First-principles data

[r2SCAN+rVV10] bare TiN(100), reaction Ru(tmm)(CO)3 → Ru(tmm)(CO)2* + CO* (Ru(tmm)(CO)3 = tricarbonyl(trimethylenemethane)ruthenium) at a full inhibitor layer of isopropanol (bound by iPrOH → C3H7O* + ½ H2; 5.0 per nm²), less one molecule per cell,, 1.78 nm² cell (remark: not checked against measurements; from a constrained structure, not a true saddle; its electronic state is in doubt; the top may be a constrained point on the way into the layer): ΔE‡ (from the adsorbed state) = 1.23 eV
[rev-vdW-DF2//r2SCAN+rVV10] amorphous HfO2 with 6.7 OH/nm², reaction SiMe3(NHSiMe3) → SiMe3* + NHSiMe3* (with one of the surface's OH pulled off it and onto the Si, so that the unit has no bond to the surface; SiMe3(NHSiMe3) = hexamethyldisilazane), 1.19 nm² supercell (remark: r2SCAN+rVV10 missed its lab check on barriers; one patch of a glass that a learned potential made): ΔE‡ (from the adsorbed state) = 1.34 eV, ΔETS (vs. separated reactants) = 0.41 eV